Computed values

α-cristobalite SiO2(101) with 4.9 single silanols per nm², C atom (in C4H10Al; bonded to 2 H, C and Al; C-C 1.54 Å, C-Al 1.97 Å) of the adsorbed product of the step O-H* + AlEt3 → O-AlEt2* + C2H6, coverage 0.61 per nm² | PBEsol ΔSCF on r2SCAN+rVV10 geometries (remark: not checked against measurements; the product may have lower forms) | XPS chemical shift of C 1s with respect to C bound to 2 H, C and Al in gaseous triethylaluminium -0.40 eV
bare Si(100), with buckled dimers (p(2×2)), C atom (in C2H6N; bonded to 3 H and N; one of 2 alike) of the adsorbed product of the step HfCp(NMe2)3 → Hf(C5H5)(NMe2)2* + NMe2*, coverage 0.85 per nm² | HSE06 ΔSCF on r2SCAN+rVV10 geometries (remark: not checked against measurements; the product may have lower forms) | XPS C 1s chemical shift referenced to C bonded to 3 H and one N in gaseous tris(dimethylamido)cyclopentadienylhafnium -0.34 eV